DFT results

PBE predicts that AgNa$_2$AsI$_6$ [Fm-3m, No. 225] (under 2 GPa) has a cell volume per atom of 36 Å³/atom.
PBEsol gives a sheet of Sc$_2$SeTe$_2$ (uniaxial strain of +1% in the sheet plane, transverse to the shortest primitive vector) a calculated minimum direct band gap of 1.051 eV.
PBE gives cubic tetranickel nitride an enthalpy of formation of 0.1 eV atom⁻¹.
CHGNet 0.3.0 (machine-learned potential) predicts that PtCoRuSi$_6$ [Imm2, No. 44] (-1% (100) biaxial strain) (remark: doubtful: it relaxed to a cell whose proportions differ from the given one's by over 8%) has a strain-induced change in total energy of 1.255 meV/atom and a ⟨σ$_∥$⟩ (tension positive) of -1.176 GPa.